Formula & Space group & Case & Theory & Remark & Isotropic ¹⁷⁷Hf hyperfine coupling a [MHz] & Axial ¹⁷⁷Hf hyperfine coupling b (A∥ = a + 2b) [MHz] \\
\hline
monoclinic HfO2 & P21/c & Ta on Hf's site next to interstitial N, charge -3, spin 1/2, about C1 symmetry, nucleus: Hf with 7 O at 2.06 to 2.20 Å, 3.38 Å from the atom with the most spin & PBEsol on HSE06 geometries & hardly checked against measurements for such a metal; the isotropic part lacks core polarization & 11.6 & 0.77 \\